rev-vdW-DF2 predicts that the SiF<sub>3</sub>I adsorbate on a Mo/Si-terminated (110) slab of tetragonal MoSi<sub>2</sub> has a shortest bond from adsorbate I to surface Mo of 2.89 Å, a F-Si bond length within the adsorbate of 1.58 Å and a Si-I bond length within the adsorbate of 2.46 Å.

rev-vdW-DF2 gives SiI4 adsorbed on Si-terminated Mo3Si(110) (remark: some starts fell apart, so it may be short-lived) a shortest bond from adsorbate I to surface Mo of 2.85 Å, a shortest bond from adsorbate Si to surface Si of 2.50 Å and a longest I-Si bond length within the adsorbate of 2.77 Å.